Calculated properties

Task: estimate the r²SCAN result for a neutral Sb interstitial in LiMnSb (P4/nmm) (24-atom cell, from the pure elements) (remark: doubtful).
Answer: defect formation enthalpy ΔH_f 2.0 eV

Q: What does r²SCAN give for the point defect S_Cl (site 2 of 2) in ordered CsCl0.75Br0.25 (No. 65) (1 in 12)?
A: The substitution energy E_sub is 3.3 eV.